According to CCSD(T)//ωB97X-D3(BJ), the gas-phase dissociative ionization e⁻ + Htriaz → (CH3)2CHNNNH⁺ + iPr + 2 e⁻ (parent molecule: 1,3-diisopropyltriazene) has a thermochemical threshold Eth(0 K) of 10.40 eV. According to rev-vdW-DF2, an ordered monolayer of the thiol C11H22S (R-SH → RS* + ½ H2, R = undec-10-enyl) on clean RuAl(110) (areal density 5.32 nm⁻², 2-molecule supercell) (remark: this kind of calculation missed its lab check; r2SCAN+rVV10's magnetism here may be an artefact; such tilts were far too large) has an average cant angle of the tails, measured from the surface normal of 25 deg. At the DFT (r2SCAN) level, Cl interstitial migration in TaB2 [P6/mmm] (highest-energy transition state of (001) in-plane migration, Cl with 2 B and 2 Ta neighbors) (remark: the real crystal is probably full of vacancies, unlike this ideal one) shows a minimum Cl-B distance of 1.71 Å, a minimum Cl-Ta distance of 2.20 Å, a shortest distance from Cl to any B site of the undistorted host lattice of 1.10 Å and a jump length of Cl of 0.98 Å. At the DFT (r2SCAN) level, the Ga vacancy at the Ga core of the 60° perfect dislocation in GaAs [F-43m] (Burgers vector 1/2⟨110⟩, line along ⟨110⟩, glide plane (111), core structure: glide set, with a 5/7 ring and a single period, one defect per 16.0 Å of line) (remark: not checked against measurements; includes the potential of a charged line, which depends on the cell) shows an ε(0/-1) − E_VBM,bulk at the core of 0.26 eV. At the HSE06-D3(BJ)//r2SCAN+rVV10 level, the etch step *InCl2 + HCl(g) → *InCl2-Cl + H (on 1 O) (HCl splitting its H-Cl bond; once the site has reacted with 2 HCl) on pristine (111) facet of bixbyite-phase In2O3 (lateral cell size: 1.78 nm²) (remark: not checked against measurements; other bonds change too; the product isn't quite the equation's; the reference surface relaxed to a lower form) shows a reaction energy from separated reactants to product of -1.29 eV. At the transition-state theory on RPBE//r2SCAN+rVV10 level, the ligand transfer F* + SiCl3(CH3) → Cl* + SiFCl2(CH3), which hands Cl to a top Hf atom (originally bonded to 6 F) on HfF4(100) surface (in-plane supercell area: 1.52 nm2) (remark: r2SCAN+rVV10 missed its lab check on barriers) shows a log10(rate/s⁻¹) per free site, from the gas at 1 Torr and 150 °C of -16.8, a log10(rate/s⁻¹) per free site, from the gas at 1 Torr and 250 °C of -13.6 and a log10(rate/s⁻¹) per free site, from the gas at 1 Torr and 350 °C of -11.4. At the DFT (r2SCAN) level, the O-O pair (O_i–O_i) in zinc-blende SiGe (an ordered alloy, charge 0, Cs symmetry, local vibrational mode: the 7th highest of 7, in a phonon gap) (remark: its lab check passed, but had no case like this) shows a change in harmonic vibrational wavenumber when oxygen-18 replaces both oxygen-16 atoms of the defect of -5.2 cm-1. According to r2SCAN+rVV10, the Ir(111)/w-Al0.86Sc0.14N(0001)/Ir(111) capacitor in short circuit (thickness 8 cation planes, cation-ordered alloy (zigzag chains of the less abundant cation), fcc-Ir strained in plane to the ferroelectric, atomically sharp interfaces, monodomain) (remark: not checked against measurements) has a P⊥(mid-film)/P⊥(bulk) of 101 %. According to HSE06 ΔSCF on r2SCAN geometries, the Nb-Ca pair (NbHf–CaHf) in baddeleyite-type HfO2 (charge -1, atom: Nb with 7 O at 1.87 to 2.28 Å, part of the defect) (remark: such values missed their lab check, which had only other elements) has a Nb 3d binding energy minus that of niobium substituting for hafnium in charge state +1 of -0.63 eV. At the ωB97M-V/C-PCM//B3LYP-D4 level, the cleavage of the Si-N bond in Si(NH2)2(OH)-NHSiH3 (a Si3N4 model cluster) by aqueous F⁻ (4 added explicit waters, c(etchant) = 1 mol/L, along the associative path) (remark: this method missed its lab check; the change with temperature is unreliable; ωB97M-V's Si-N barriers are far below those from measured etch rates) shows a log10 k (Eyring, per bond, k in s⁻¹, 80 °C, 1 M etchant) of 1.1. According to rev-vdW-DF2, the cleavage of AlH3* into AlH2* and H* on the Al/Cu-terminated (101) surface of θ-phase CuAl2 (remark: this method puts whole depositions too far uphill) has an energy of reaction with all species adsorbed separately of -0.09 eV. At the RPBE on r2SCAN geometries level, bismuth interstitial in amorphous Mo2C (optimized from starting points in the largest free-volume pockets, avg. over sites) (remark: not checked against measurements; a learned potential made the glass) shows an incorporation energy with respect to bulk Bi of 3.40 eV. According to HSE06 on r2SCAN geometries, an O atom (bonded to 2 Ga and 1 Zn; 2.73 Å from the defect) at interstitial H (charge +1; as a hydroxyl; nearest metals Ga at 2.3 Å, Zn at 2.5 Å, Zn at 2.5 Å, Ga at 2.9 Å and Ga at 3.1 Å) in Ga-Zn-O in the amorphous phase (Ga:Zn at. ratio 2:1) (remark: such values missed their lab check; a learned potential made the glass) has a ¹⁷O quadrupole coupling C_Q (eQV_zz/h) of 5.26 MHz. According to PBEsol ΔSCF on r2SCAN+rVV10 geometries, a surface O atom (bonded to H and 3 La; 0.5 Å above the adsorbate-free surface's top heavy atom) beside reacted EtSH (split into C2H5S (on La) and H (on O)) on bare hexagonal La2O3(0001) (coverage 0.83 per nm²) (remark: its lab check passed, but had no case like this; the substrate's O line converged slowly; other products may be lower; a little less sure, as it converged slowly) has an O 1s core-level shift with respect to the substrate line of 2.65 eV. According to DFT (r2SCAN), a Ga atom (bonded to 6 O; 3.73 Å from the defect) at an O vacancy (charge +2; the missing O was bonded to 4 In; nearest metals In at 2.2 Å, In at 2.4 Å, In at 2.6 Å, In at 2.7 Å and In at 3.5 Å) in In-Ga-O in the amorphous phase (In:Ga at. ratio 2:1) (remark: not checked against measurements; a learned potential made the glass; without the cell's charged background, about 0.2 eV higher per unit of positive charge; with the core hole its sign may differ) has an initial-state ΔBE(Ga 1s) vs. the Ga mean in the defect-free film of -0.12 eV and a Ga 1s binding energy shift without final-state effects, relative to the same atom in the absence of the defect of 0.18 eV. At the ωB97M-V/SMD//B3LYP-D4 level, the third intermediate in the aqueous cleavage of the Si-O bond of SiF3-OTi(OH)3 (a cluster model of a silicate of Ti) by water (helped by H3PO4) (3 further explicit waters, etchant at 1 mol/L, associative path; at this point: adduct) shows a Si–O(leaving group) Wiberg bond index of 0.56, an IAO charge on the central Si atom of 1.94 e and an IAO-derived partial atomic charge on the O being displaced of -0.75 e.